First-principles data

substitutional As on the Si site 3.5 Å below the Ni-terminated δ-Ni2Si(100) surface (unit cell with b < a < c) was studied in r2SCAN+rVV10 on rescaled rev-vdW-DF2 geometries (remark: the same calculation in rev-vdW-DF2 missed its lab check on pure metals; the clean slab may be magnetic), where its E_subst for As replacing Si, with μ(As) = E(AsH3, gas) − (3/2)E(H2, gas) and μ(Si) = E(solid Si) per atom equals 0.48 eV.
Within HSE06 ΔSCF on r2SCAN geometries, an O atom (neighbours In at 2.04 Å (which has 5 O), In at 2.09 Å (6 O), In at 2.20 Å (6 O); 2.33 Å from the defect) at interstitial H (charge -1; as H on metal; nearest metals In at 1.8 Å, In at 2.3 Å, In at 2.5 Å, In at 2.5 Å and In at 3.2 Å) in non-crystalline In2O3 (remark: not checked against measurements; a learned potential made the glass; usually not the lowest form at this charge; without the cell's charged background, about 0.2 eV higher per unit of positive charge) is found to have a XPS chemical shift ΔEb of the O 1s level relative to its mean in the defect-free film of -0.58 eV.